Q: What does HSE give for the (001) surface of CaMnF6 in Fm-3m (8.1 Å film)?
A: The average nearest-neighbor distance ⟨d$_{NN}$⟩ is 1.848 Å, the extent of the slab's atomic coordinates along the surface normal is 7.827 Å and the shortest interatomic distance is 1.729 Å.

Q: What does GGA-PBEsol give for the (100) surface of Np2Ni2In in P4/mbm (7.0 Å film) (remark: not the ground state)?
A: The average nearest-neighbor distance ⟨d$_{NN}$⟩ is 2.577 Å, the extent of the slab's atomic coordinates along the surface normal is 5.487 Å and the shortest interatomic distance is 2.485 Å.

Q: What does GGA-PBEsol give for the (100) surface of Rb2AgNbSe4 in Fddd (4.5 Å film)?
A: The average nearest-neighbor distance ⟨d$_{NN}$⟩ is 2.677 Å, the extent of the slab's atomic coordinates along the surface normal is 4.360 Å and the shortest interatomic distance is 2.373 Å.

Task: estimate the r²SCAN result for the (10$\bar{1}$0) Pd$_2$Te$_3$ surface in R$\bar{3}$ (8.1 Å film).
Answer: average nearest-neighbor distance ⟨d$_{NN}$⟩ 2.620 Å, extent of the slab's atomic coordinates along the surface normal 6.510 Å and shortest interatomic distance 2.569 Å